Computed values

monoclinic BiSbSe3 (P2/m) by DFT (LDA) (remark: doubtful: it includes the strain energy of another functional's geometry) → mixing energy relative to Bi2Se3 and Sb2Se3 in the R-3m structure 1.774 meV per atom
monoclinic BiSb3Se6 (Pm) by HSE06+D3(BJ) (remark: doubtful: it includes the strain energy of another functional's geometry) → mixing energy relative to Bi2Se3 and Sb2Se3 in the R-3m structure 0.228 meV per atom
monoclinic Bi3SbSe6 (Pm) by HSE06+D3(BJ) (remark: doubtful: it includes the strain energy of another functional's geometry) → mixing energy relative to Bi2Se3 and Sb2Se3 in the R-3m structure 0.618 meV per atom